| Crystal | Symmetry | Functional | Result |
|---|---|---|---|
| CuF$_{3}$ | R$\bar{3}$, No. 148 | r²SCAN+rVV10 | mean atomic volume 11.8 A^3/atom |
| BiCoMn$_{2}$O$_{6}$ | P$\bar{3}$m1, No. 164 | r²SCAN+U+rVV10 | mean atomic volume 11.8 A^3/atom |
| LiCd$_{2}$AuS$_{4}$ | Cmmm, No. 65 | DFT-r2SCAN | magnetic moment per atom 0.00 μ_B/atom |
| ZnFeIn$_{2}$Ga$_{2}$O$_{7}$N | Cm, No. 8 | r²SCAN+U | bulk elastic modulus 170 GPa |